| Crystal | Symmetry | Case | Functional | Work function [eV] |
|---|---|---|---|---|
| Cu2Pd2Ba3 | C2/m | (010)-oriented surface, 10.9 Å thick film | r2SCAN+SOC | 2.51 |
| Sn5Mg2 | P4/mbm | (100)-oriented surface, 15.6 Å thick film | HSE06 | 3.86 |